First-principles data

[DFT-r2SCAN] low-density amorphous structure of InGaZnO4 at 5.53 grams per cubic centimetre, O atom (bonded to 3 In and 1 Ga; 2.68 Å from the defect) at interstitial H (charge -1; as H on metal; nearest metals In at 2.0 Å, In at 2.0 Å, Zn at 2.4 Å, Zn at 2.9 Å and In at 3.1 Å) (remark: not checked against measurements; a learned potential made the glass; usually not the lowest form at this charge; without the cell's charged background, about 0.2 eV higher per unit of positive charge; with the core hole its sign may differ): initial-state O 1s core-level binding energy shift relative to the O average in the defect-free film = 0.21 eV, initial-state O 1s core-level binding energy shift relative to the same atom in the defect-free structure = -0.02 eV